a vacant O site with H and F introduced, near the interface of amorphous SiO2 on amorphous InGaZnO4 (within non-crystalline InGaZnO4, 3.3 Å from interface no. 1) was studied in HSE06 hybrid DFT (remark: one site in one model), where its M_tot (spin) for charge state +2 equals 0.00 μB.
Within r2SCAN meta-GGA, Si diffusion by exchange with a vacancy in hexagonal MoP [P-6m2] (P-site substitutional–vacancy pair, vacancy also on the P site) (remark: not checked against measurements; activation energies built on it missed their lab check) is found to have a barrier to migration parallel to the (001) plane of 1.96 eV, an upper-bound activation energy for migration in three dimensions of 4.25 eV and a maximum saddle-point energy of the dopant-moving jumps, with the lowest dopant–vacancy pair as zero of 1.56 eV.
An In atom (with a share of the trapped electrons; neighbours O at 2.09, 2.18, 2.23 and 2.42 Å; nearest metal Ga at 2.58 Å; 3.24 Å from the defect) at an O vacancy holding one H (charge -1; as H on metal; the missing O was bonded to 3 Ga; nearest metals Ga at 1.7 Å, Ga at 1.8 Å, Ga at 2.2 Å, In at 3.2 Å and Ga at 3.4 Å) in a-InGaO (In:Ga = 1:5) was studied in HSE06 ΔSCF on r2SCAN geometries (remark: not checked against measurements; a learned potential made the glass; metals trap two of the electrons, and in HSE06 such forms are almost never as stable as charge +1; without the cell's charged background, about 0.2 eV higher per unit of positive charge), where its In 3d binding energy relative to the average for indium in the defect-free film equals -0.32 eV.
A C atom (in C4H12NSi; bonded to 2 H, N and C; C-N 1.48 Å, C-C 1.52 Å) of the adsorbed product of the step O-H* + SiH2(NEt2)2 → O-SiH2(NEt2)* + HNEt2 on hydroxylated m-HfO2(-111) surface with terminal OH, bridging OH and H2O coverages of 2.3, 2.3 and 2.3 nm⁻² (adsorbate coverage of 0.76 per nm²) was studied in r2SCAN ΔSCF on r2SCAN+rVV10 geometries (remark: its lab check passed, but had no case like this; the product may have lower forms), where its E_B(C 1s) (adsorbate-free surface E_vac = 0, calibrated to one experimental line) equals 290.74 eV.
Within r2SCAN+rVV10, the band of the scissor of GeH2 bonded to two Ge (one mode per cell) at the reacting site after the step Ge2H6(g) → Ge2H5* + H* (at the two atoms of one dimer (bare Ge and bare Ge)) on otherwise H-covered Si(001)-2×1 (2.4 nm² cell) (remark: not checked against measurements; the product may have lower forms) is found to have an infrared band strength per cell for out-of-plane polarisation of 27 km/mol.
Within r2SCAN on PBEsol geometries, a random distribution of S on the Ru sublattice of hexagonal Ru [P63/mmc] (concentration of 12.0 per 100 host sites) (remark: many defects may have changed form on relaxing) is found to have an approximate relative contribution of ruthenium to the PDOS at E_F of 98 % and an approximate relative contribution of sulfur to the PDOS at E_F of 2 %.
Within PBEsol + harmonic transition-state theory on rescaled r2SCAN geometries and vibrations, F migration by the interstitial mechanism in Ni2Al3 [P-3m1] (in the fastest direction, within the (001) plane, under 1 bar of F2, as if the solution stayed dilute and no compound formed) (remark: not checked against measurements; the barrier within one plane is at rougher settings; one saddle of the network is mostly a move of host atoms, with an assumed prefactor; one hop wasn't confirmed by a DFT saddle, so a barrier may be higher; reaching this path from the most stable site may cost more; beyond the dilute limit, so only a formal value) is found to have a log10 permeability in atoms/(m·s) at 100 °C of 37.9, a log10 permeability in atoms/(m·s) at 400 °C of 29.0 and a log10 permeability in atoms/(m·s) at 800 °C of 25.0.
An Al–O defect pair (Al(Si)–O(C)) in 4H-SiC (charge-state-specific ground-state geometry) was studied in DD-r2SCAN (remark: not checked against measurements), where its lowest eigenvalue of the elastic dipole tensor in charge state 0 (positive for lattice expansion) equals 1.2 eV, its P_2 (q = 0), elastic dipole tensor eigenvalue with P_1 ≤ P_2 ≤ P_3 (positive for expansion) equals 2.2 eV and its largest principal value of the elastic dipole tensor in charge state 0 (positive for lattice expansion) equals 16.2 eV.
Within harmonic transition-state theory on optB88-vdW//rev-vdW-DF2, the reaction Ta(NH2)Cp(CO)2* → TaCp(NH)(CO)2* + H* on N-terminated ε-TaN(10-11) (remark: the same calculation in rev-vdW-DF2 missed its lab check on barriers) is found to have a log10(k_f/s⁻¹) at 200 °C of 9.1, a log10(k_f/s⁻¹) at 300 °C of 9.7, a log10(k_f/s⁻¹) at 400 °C of 10.1 and a common logarithm of the rate constant of the back reaction in s⁻¹ per site, at 300 °C and unit coverages of -0.8.
Within RPBE//rev-vdW-DF2, the reaction CH4* → CH3* + H* on Rh(100) is found to have a transition-state energy referenced to the vapor-phase reactant of 0.87 eV.
Within GGA-PBEsol, polar orthorhombic (Pca21) HfO2 with Sc on 12.5% of the cation sites and compensating vacancies on 3.12% of the O sites ((001) film at +2% biaxial strain, one quasi-random Hf28Sc4O62 cell, uniform polarization reversal through the tetragonal structure) (remark: not checked against measurements; the tetragonal structure is distorted) is found to have a ΔE between final and initial polarization states, E_final − E_initial, with dopants kept on their original sites of 36.5 meV per formula unit and a c-axis spontaneous polarization, half the polarization change on switching of 43.7 μC/cm2.
Within ωB97X-D3(BJ), the gas-phase protonolysis TS for Hf(CH3O)2(NH2)2 + NH3 → Hf(CH3O)(NH2)3 + CH3OH (on the singlet potential energy surface) is found to have an interatomic distance R(H-O) of the incipient bond of 1.15 angstrom and a Mayer's bond order for the nascent hydrogen-oxygen bond of 0.54.
Within GGA-PBEsol, the band of the antisymmetric W-F stretch of F bonded to W (mixed with the motion of the slab's own bonds; the higher in wavenumber of 2 such; 2 modes per cell) at the reacting site after the step O-SiMe3* + WF6 → O-WF5* + SiMe3F (earlier: SiMe3(NMe2) binds at O-H and loses NMe2 as HNMe2) on alpha-cristobalite SiO2 (101) surface carrying 4.9 × 10¹⁴ single silanols/cm² (A_cell = 1.6 nm²) (remark: the product may have lower forms) is found to have an average length of the stretching bonds of 1.851 angstrom.
Within B2GP-PLYP-D3(BJ)//ωB97X-D3(BJ), gaseous NiH(dmamp) (name: (1-dimethylamino-2-methyl-2-propoxo)hydridonickel) (remark: not checked against measurements) is found to have a vertical ionization potential of 8.67 eV, a vertical electron affinity of 1.04 eV and an EA_adiab of 1.35 eV.
The etch step *Al + *OH + HCl(g) → *Al-Cl + H2O(g) (HCl turning OH into H2O) on AlN(0001) with 75% of the top-layer Al atoms terminated by OH and 25% by H2O (1.00 nm² slab model) was studied in RPBE//r2SCAN+rVV10 (remark: not checked against measurements; includes a rearrangement after desorption; other bonds change too; the polar slab has an unscreened field; the surface is metastable, as it has a lower form), where its desorption energy E_des of the volatile product equals -0.65 eV.
Within r2SCAN meta-GGA, a Zn atom (bonded to 4 O; 3.90 Å from the defect) at interstitial H (charge -1; as a hydroxyl; nearest metals Zn at 2.3 Å, Zn at 2.5 Å, Zn at 2.5 Å, Zn at 2.5 Å and In at 2.8 Å) in a-InZnO (In:Zn = 1:5) (remark: such values missed their lab check; a learned potential made the glass; it may ionize in a larger cell; metals trap two of the electrons, and in HSE06 such forms are almost never as stable as charge +1; includes a lasting rearrangement of the glass) is found to have a ⁶⁷Zn NQCC (C_Q) of 15.4 MHz and a quadrupolar asymmetry parameter η_Q of 0.27.